| Compound | Space group | Functional | Tuned fraction of short-range exact exchange [%] | Second central moment of the Wannier function used in the tuning procedure [Å²] |
|---|---|---|---|---|
| tetragonal ordered Cd₀.₂Zn₀.₈Se | I-4 | an optimally tuned hybrid (PBE-based) | 34.1 | 3.10 |
| orthorhombic strontium azide (Sr(N₃)₂) | Fddd | an optimally tuned hybrid (PBE-based) | 41.5 | 2.45 |
| SiSe | Cmc21 | an optimally tuned hybrid (PBE-based) | 34.3 | 2.21 |
| monoclinic BaO₆PbSi₂ | P2₁ | an optimally tuned hybrid (PBE-based) | 34.4 | 1.38 |
| monoclinic Ba₃In₂P₄ | C2/c | an optimally tuned hybrid (PBE-based) | 19.3 | 3.71 |
| trigonal As₂CaMg₂ | P-3m1 | an optimally tuned hybrid (PBE-based) | 31.1 | 3.23 |
| K2SnTe2 | Cmc21 | an optimally tuned hybrid (PBE-based) | 36.6 | 3.03 |
| rhombohedral copper scandium oxide | - | an optimally tuned hybrid (PBE-based) | 26.2 | 1.15 |
| orthorhombic O₇Ti₂Zn₃ | Cmc2₁ | an optimally tuned hybrid (PBE-based) | 21.3 | 1.11 |
| chalcopyrite CdSiAs2 | I-42d | an optimally tuned hybrid (PBE-based) | 25.2 | 3.39 |
| monoclinic KSb | P2₁/c | an optimally tuned hybrid (PBE-based) | 26.4 | 7.75 |
| alpha-strontium metatantalate | - | an optimally tuned hybrid (PBE-based) | 24.4 | 1.12 |